HfV3 (Cmmm), (100) surface, 9.2 Å film by DFT-PBEsol → E_surf 2.11 J m-2